formula  space group  method  result
CaCoAlSi2  I-4m2  r2SCAN meta-GGA  ρ 3.745 g/cc; average distance from each atom to its closest neighbor 2.536 angstrom; unit cell dimension a 3.928 angstrom; length of lattice vector c 10.47 angstrom; Co-site bond length averaged over the 4 nearest neighbours 2.411 angstrom
tetragonal CuSi3Sr  I4mm, tetragonal  r2SCAN meta-GGA  ρ 4.363 g/cc; average distance from each atom to its closest neighbor 2.587 angstrom; unit cell dimension a 4.265 angstrom; length of lattice vector c 9.853 angstrom; average distance from the Si site to its first coordination shell 2.479 angstrom
rhombohedral F6PRh  R-3, rhombohedral  DFT (PBEsol)  ρ 4.081 g/cc; average distance from each atom to its closest neighbor 1.725 angstrom; unit cell dimension a 5.053 angstrom; length of lattice vector c 13.68 angstrom; P-site bond length averaged over the 6 nearest neighbours 1.632 angstrom
tetragonal CdS4Sn3  P4/mmm, tetragonal  r2SCAN meta-GGA  ρ 5.259 g/cc; average distance from each atom to its closest neighbor 2.761 angstrom; unit cell dimension a 4.067 angstrom; length of lattice vector c 11.39 angstrom; S-site bond length averaged over the 6 nearest neighbours 2.867 angstrom
BiPTe2I2  Pm  r2SCAN+D3(BJ)  ρ 5.882 g/cc; average distance from each atom to its closest neighbor 2.856 angstrom; unit cell dimension a 6.905 angstrom; b-axis lattice constant 4.132 angstrom; length of lattice vector c 7.416 angstrom; ∠(a, c) of the conventional cell 92.24 degrees
tetragonal Al3CuP2Se2  P-4m2, tetragonal  r2SCAN meta-GGA  ρ 3.591 g/cc; average distance from each atom to its closest neighbor 2.384 angstrom; unit cell dimension a 3.891 angstrom; length of lattice vector c 11.13 angstrom; Al-site bond length averaged over the 4 nearest neighbours 2.388 angstrom
orthorhombic GaHf3N2  Immm, orthorhombic  r2SCAN meta-GGA  ρ 12.26 g/cc; average distance from each atom to its closest neighbor 2.265 angstrom; unit cell dimension a 3.229 angstrom; b-axis lattice constant 5.077 angstrom; length of lattice vector c 10.47 angstrom; Ga-site bond length averaged over the 6 nearest neighbours 2.606 angstrom
triclinic ordered CuGa0.5Al0.5SeS  P1, triclinic  HSE06 hybrid DFT  ρ 4.545 g/cc; average distance from each atom to its closest neighbor 2.318 angstrom; unit cell dimension a 5.498 angstrom; b-axis lattice constant 5.500 angstrom; length of lattice vector c 6.615 angstrom; mean Se–neighbor distance (4 nearest neighbors) 2.430 angstrom